According to ωB97M-V//r2SCAN+rVV10, the reaction Hf* + 4 F* + HNMe2(g) → Hf vacancy + HfF3(NMe2)(g) + HF(g) at a top Hf atom (originally bonded to 6 F; already out on the surface, 6.3 Å from its lattice site) on fluorinated monoclinic HfO2(-111) surface at a F coverage of 18.3 nm⁻² (restructured surface, 1.31 nm² supercell) (remark: r2SCAN+rVV10 missed its lab check on which materials etch; the surface has many rebuilt forms, and lower ones may exist; the surface is metastable, as it has a lower form) has an overall reaction energy per atom removed of 3.69 eV. According to HSE06-D3(BJ)//r2SCAN+rVV10, the reaction Hf* + 4 F* + 2 SiCl4(g) → Hf vacancy + HfF2Cl2(g) + 2 SiFCl3(g) at a top Hf atom (originally bonded to 6 F) on (-111) HfF4 surface (cell area 1.78 nm²) (remark: r2SCAN+rVV10 missed its lab check on which materials etch) has an overall reaction energy per atom removed of 2.17 eV. At the r2SCAN+rVV10 level, the etch reaction W(s) + 3 CO(g) → W(CO)3(g) of bulk W crystal in Im-3m (remark: not checked against measurements) shows an overall reaction energy per atom removed of 1.36 eV. According to HSE06-D3(BJ)//r2SCAN+rVV10, the reaction Sc* + 3 F* + PMe3(g) → Sc vacancy + ScF3(PMe3)(g) at a top Sc atom (originally bonded to 6 F) on ScF3(100) (6-fold coordinated site) (cell area 1.62 nm²) (remark: not checked against measurements; includes a rearrangement of the surface; the vacancy's form may be peculiar to r2SCAN+rVV10) has an overall reaction energy per atom removed of 3.68 eV. According to RPBE//r2SCAN+rVV10, the etch reaction 1/2 La2O3(s) + 3 HCl(g) + CO(g) → LaCl3(CO)(g) + 1.5 H2O(g) of La2O3 in its bulk form in P-3m1 (remark: only r2SCAN+rVV10 has a lab check's verdict) has an overall reaction energy per atom removed of -0.89 eV. At the rev-vdW-DF2//r2SCAN+rVV10 level, the reaction Zn* + 2 F* + 2 Hacac(g) → Zn vacancy + Zn(acac)2(g) + 2 HF(g) at a top Zn atom (originally bonded to 5 F) on (101) ZnF2 surface (cell area 1.32 nm²) (remark: r2SCAN+rVV10 missed its lab check on which materials etch) shows an overall reaction energy per atom removed of 2.20 eV. At the rev-vdW-DF2//r2SCAN+rVV10 level, the etch reaction 1/2 Al2O3(s) + 3 HCl(g) + THF(g) → AlCl3(THF)(g) + 1.5 H2O(g) of bulk Al2O3 in R-3c (remark: only r2SCAN+rVV10 has a lab check's verdict) shows an overall reaction energy per atom removed of -0.13 eV. At the rev-vdW-DF2//r2SCAN+rVV10 level, the reaction Ti* + 4 F* + 2 HNMe2(g) → Ti vacancy + TiF2(NMe2)2(g) + 2 HF(g) at a top Ti atom (originally bonded to 4 O and 2 F) on fluorinated anatase TiO2(101), with 10.3 F per nm² (1.16 nm² cell) (remark: r2SCAN+rVV10 missed its lab check on which materials etch) shows an overall reaction energy per atom removed of 4.55 eV.